Calculated properties

r2SCAN+rVV10 on r2SCAN geometries predicts that interstitial Co in amorphous SnO2 (Fermi level at mid-gap) (remark: not checked against measurements; a learned potential made the glass) has a charge state with the lowest formation energy of 2 e.

r²SCAN gives silicon-site yttrium (Y_Si) in Ti5Si3 (P63/mcm) (remark: not checked against measurements) a solution energy of Y relative to bulk Y and bulk Si of 5.53 eV.

r2SCAN+rVV10 predicts that NH2 on monoclinic ZrO2(001) after fluorination to 7.5 bridging F per square nanometre (coverage 0.93 per nm², intact) (remark: not checked against measurements) has an adsorbate binding energy Eb (more negative = stronger binding) of -1.26 eV.

PBEsol ΔSCF on r2SCAN+rVV10 geometries predicts that a C atom (in C6H18ClSb2Si2; bonded to 3 H and Si; one of 6 alike) of the adsorbed product of the step O-SbCl2* + Sb(SiMe3)3 → O-SbCl(Sb(SiMe3)2)* + SiMe3Cl (earlier: SbCl3 binds at O-H and loses Cl as HCl) on OH-terminated α-cristobalite SiO2(101) bearing 4.9 single Si–OH groups per square nanometer (coverage 0.61 per nm²) (remark: not checked against measurements; the product may have lower forms; less sure, as electrons probably drifted into a level that the hole pulls down) has a core-level C 1s binding-energy shift (relative to C bonded to 3 H and Si in gaseous Sb(SiMe3)3) of 0.00 eV.

LAK with a full core hole on r2SCAN geometries predicts that an O atom (neighbours Ga at 1.82 Å (which has 4 O), Ga at 1.96 Å (3 O), In at 2.10 Å (5 O); 2.35 Å from the defect) at an O vacancy (charge 0; the missing O was bonded to 1 In and 2 Ga; nearest metals Ga at 1.5 Å, In at 1.9 Å, Ga at 2.4 Å, In at 3.2 Å and Ga at 3.6 Å) in amorphous In-Ga oxide (In:Ga = 1:2) (1 eV broadening, energy scale calibrated to ZnO's measured peak) (remark: not checked against measurements; a learned potential made the glass) has a σ_peak (O K-edge absorption, 1st of 2 peaks) of 0.95 Mb and an absolute height of the 2nd of 2 peaks in the oxygen K-edge absorption spectrum of 1.05 Mb.

r²SCAN predicts that an O atom (bonded to 2 Ga and 1 Zn at 1.81 to 1.94 Å) in Ga-Zn-O in the amorphous phase (Ga:Zn at. ratio 1:1) (defect-free, quenched sample 7) (remark: such values missed their lab check; a learned potential made the glass) has a ¹⁷O quadrupole coupling constant (C_Q) of 5.23 MHz and an asymmetry parameter η of the electric field gradient tensor of 0.68.

r2SCAN+rVV10 with HSE06 band edges + a polaron self-interaction correction predicts that cadmium-site gold (Au_Cd) in Mg3CdTe4 (P-43m) (an ordered alloy, with chemical potentials relative to the elements of 0 eV for Au and 0 eV for Cd) (remark: not checked against measurements) has a formation energy (charge 0, Fermi level at VBM) of 2.01 eV.

HSE06 (relaxed in HSE06) predicts that a substitutional fluorine impurity (F_O) in an amorphous oxide of In and Zn in the atomic ratio 2:1 (at an O site originally bonded to In at 2.10 Å, In at 2.18 Å, In at 2.26 Å, In at 2.26 Å) (remark: a learned potential made the glass; not checked against measurements; one site in one model) has a Fermi level, counted upwards from the conduction band minimum, at which the ion takes two electrons and parts into a neutral O vacancy and a distant ion (charge +1) of 0.78 eV.

binary-encounter-Bethe (BEB) theory on G0W0 levels//ωB97X-D3(BJ) predicts that gaseous C3F3 (name: trifluoropropargyl radical) (remark: not checked against measurements) has a ⟨σ_ion v⟩ for Maxwellian electrons at kT_e = 2 eV of 1.2e-16 m³/s, a ⟨σ_ion v⟩ for Maxwellian electrons at kT_e = 3 eV of 1e-15 m³/s, a ⟨σ_ion v⟩ for Maxwellian electrons at kT_e = 5 eV of 7.4e-15 m³/s and a ⟨σ_ion v⟩ for Maxwellian electrons at kT_e = 10 eV of 4.4e-14 m³/s.

transition-state theory on RPBE//r2SCAN+rVV10 predicts that the reaction AlMe2* → AlMe* + Me* (further dissociation; following AlMe3 → AlMe2* + Me*; the grafted Al is bonded to two Si of the surface) on bare silicon (100) surface with p(2×2) buckled dimers (1.18 nm² cell) (remark: not checked against measurements) has a log₁₀ k at 100 °C (barrier crossing, k in s⁻¹) of 4.4, a log₁₀ k at 200 °C (barrier crossing, k in s⁻¹) of 6.2, a log₁₀ k at 300 °C (barrier crossing, k in s⁻¹) of 7.4 and a log₁₀ k at 400 °C (barrier crossing, k in s⁻¹) of 8.2.

HSE06 on r2SCAN+rVV10 geometries gives wurtzite AlN alloyed with Zn and Sn at 8.33% and 8.33% of the cation sites, respectively (stress-free, one quasi-random Al40Zn4Sn4N48 cell, uniform polarization reversal through the layered hexagonal structure) (remark: not checked against measurements) a polarization reversal barrier of 258.3 meV per formula unit.

TASK gives interstitial O near the interface of amorphous La2O3 on amorphous SiO2 (1.8 Å into the amorphous La2O3 from interface 1, bonded to 4 La at charge +2, bonded to 4 La at charge -2) (remark: one site in one model; includes a wider rearrangement of the stack; the defect moves or rebonds away from this site; not converged with the cell's size; the same calculation in HSE06 missed its lab check) a U_eff (q = 0) of 1.04 eV and a U_eff (q = -1) of -0.68 eV.

r2SCAN with HSE06 band edges gives interstitial C in Ga3AlP4 (P-43m) (an ordered alloy) (remark: a lower state may be missing; such peaks were too low in GaN) an Eem (radiative h⁺ capture, initial charge -1) of 1.13 eV.

r2SCAN+rVV10 predicts that bilayer AlTe (GaSe-type, parallel) under interlayer sliding AbbA BccB → AbbA CaaC (sites lettered from the bottom, anions in capitals) (remark: not checked against measurements) has a change in the electrostatic potential step (top vacuum minus bottom vacuum) of 38.3 mV, a switchable 2D polarization (half the absolute change in out-of-plane dipole moment per unit area) of 0.169 pC/m, an interlayer binding energy Eb of 13.61 meV Å⁻², an energy barrier for interlayer sliding of 15.94 meV per unit cell, an interlayer sliding barrier per unit area of 1.107 meV Å⁻² and a maximum interlayer shear stress of 239 MPa.

HSE06 on r2SCAN+rVV10 geometries gives a substrate-free Hf0.5Zr0.5O2 film with a thickness of 8 cation layers, cut parallel to the (011) plane of the polar Pca21 crystal (polar axis c, Hf and Zr in alternate planes, at +1.5% biaxial strain, bare) (remark: this method missed its lab check; it may have no barrier to the lower form; only metastable; the k-mesh can miss a band edge) an ionisation energy from the bulk band edge (polarisation's positive face) of 6.25 eV and an ionization energy from the bulk VBM at the negative polar surface of 8.04 eV.

rev-vdW-DF2 predicts that SiH3 adsorbed on Si-terminated CoSi2(111) precovered with 2.7 Me-amd per nm² (1.49 nm² cell, Me-amd: N,N'-dimethylacetamidinate) (remark: the layer has a lower arrangement that the search missed) has a nearest surface Co distance from adsorbate Si of 2.31 Å, a shortest silicon-silicon bond from adsorbate to surface of 2.87 Å and a longest Si-H bond length in the adsorbate of 1.52 Å.

rev-vdW-DF2 on r2SCAN+rVV10 geometries predicts that the reaction Se-Se + HCl → Se-Cl + H-Se of one molecule with one Se-Se bond in amorphous GeSe2 (at one 2.34 Å bond picked for a low transition state and for a low product, with the attacked Se bonded to 1 Se and 1 Ge, and the leaving Se to 1 Se and 1 Ge at an angle of 101° to the bond) (remark: barely checked against measurements; a learned potential made the glass; other bonds change too; probably about 0.2 eV too low, to judge by coupled cluster on molecules; the highest of 2 saddles; the attacked bond doesn't fully break) has an activation energy relative to the molecule's lowest-energy state next to the bond of 1.29 eV.

HSE gives interstitial hydrogen close to the interface of o-Hf0.5Zr0.5O2(100) with amorphous Al2O3 (3.5 Å into the amorphous Al2O3 from interface 1, bonded to 1 O at charge +1, bonded to 2 Al at charge -1) (remark: one site in one model; its depth differs with its charge; this method missed its lab check; includes rebonding) a configuration coordinate displacement ΔQ for the +1/-1 transition of 9.9 amu^½ Å.

r2SCAN on r2SCAN+rVV10 geometries gives a Sn atom (in C2H7OSn; bonded to O and 2 C, and to O of the surface) of the adsorbed product of the step O-SnMe3* + H2O → O-SnMe2(OH)* + CH4 (earlier: SnMe4 binds at O-H and loses Me as CH4) on hydroxylated wurtzite ZnO(0001), with 5.6 bridging OH per nm² (coverage 0.92 per nm²) (remark: the slab has an unscreened polarization field; the product may have lower forms) a Q_Bader of Sn (ground state) of 1.92 e, a Bader atomic charge q(Sn) in the core-hole final state, hole charge counted of 2.12 e and a core-hole-induced increase in the adsorbate's Bader electron count (overestimates CT) of 0.30.

r2SCAN+rVV10 gives Al-V co-doped m-Hf0.5Zr0.5O2 (P21/c), 9.38 cat% Al and 9.38 cat% V (stress-free, one quasi-random Hf13Zr13Al3V3O64 cell) an angle between the a and c axes of the monoclinic cell (β) of 97.9 degrees and a cell volume normalized per cation site of 33.95 Å3.

HSE predicts that the calcium-hydrogen pair (Ca_Hf–H_i) in monoclinic HfO2 (charge 0, spin 1/2, about C1 symmetry, nucleus: Hf with 7 O at 2.05 to 2.28 Å, 2.12 Å from the atom with the most spin) (remark: this charge is never the stable one) has a site spin magnetisation (Voronoi-cell integration) of -0.007 electrons, a PAW-sphere p spin population of the atom of -0.001 electrons and an atomic d spin population ρd (PAW sphere) of -0.007 electrons.

GGA-PBEsol predicts that randomly located oxygen interstitial defects (O_i) in CoAl (Pm-3m) (6.1 per 100 lattice sites, begun with parallel moments) (remark: the interstitials may not be on their most stable site; not fully relaxed) has a shortest O–O distance of 2.32 Å, a d_min(O–Al) of 1.77 Å, a d_min(O–Co) of 1.83 Å, a shortest Al–Al distance of 2.64 Å, a d_min(Al–Co) of 2.24 Å and a shortest Co–Co distance of 2.50 Å.

B3LYP-D4/C-PCM predicts that the aqueous cleavage of the Ti-N bond of Ti(NH2)3-NHTi(NH2)3 (a cluster model of a nitrogen-rich nitride of Ti) by water (3 further explicit waters, in pure water, hydrolysis) (remark: this method missed its lab check; the metal has fewer neighbors than in many solids, so may react far more easily than its film; the metal may hold too few waters; ωB97M-V's barriers on metals are below measured ones; forms with a further bridge, which can be much lower, were left out) has a Gibbs free energy at 25 °C of the upper point relative to the lower point (points taken from the ωB97M-V barrier) of 15.2 kJ/mol.

HSE predicts that the germanium-lithium pair (Ge_Ga–Li_Ga) in alpha-GaN (charge 0, spin 1/2, about Cs symmetry, nucleus: Ge with 4 N at 1.83 to 1.89 Å, part of the defect, 5.12 Å from the atom with the most spin) (remark: the isotropic part lacks core polarization) has an isotropic hyperfine coupling A_iso of the ⁷³Ge nucleus of 0.02 MHz and a b(⁷³Ge) (hyperfine tensor with A∥ = a + 2b) of -0.07 MHz.